A P atom (in C4H12N2P; bonded to 2 N, and to O of the surface) of the adsorbed product of the step O-H* + P(NMe2)3 → O-P(NMe2)2* + HNMe2 on OH-terminated α-cristobalite SiO2(101) bearing 4.9 single Si–OH groups per square nanometer (coverage 0.61 per nm²) was studied in HSE06 ΔSCF on r2SCAN+rVV10 geometries (remark: its lab check passed, but had no case like this; the product may have lower forms), where its P 2p3/2 core-level binding energy (CLBE, from the surface's pre-adsorption vacuum level, aligned to one measured peak) equals 137.92 eV.
Within r2SCAN ΔSCF on HSE06 geometries, an added P atom (bonded to 3 Si at 2.17 to 2.19 Å; 0.3 Å into the 4H-SiC from the interface at the C face (000-1) of 4H-SiC) at a C dangling bond (backed by three Si) with P in place of the C (charge 0; 0.3 Å into the 4H-SiC from the interface at the C face (000-1) of 4H-SiC) in a stack of SiO2 on 4H-SiC(0001) and (000-1) (remark: atoms' shifts narrowly missed their lab check; one small model of the interface) is found to have a P 2p3/2 BE (vs. 4H-SiC VBM, calibrated to one measured line) of 127.24 eV.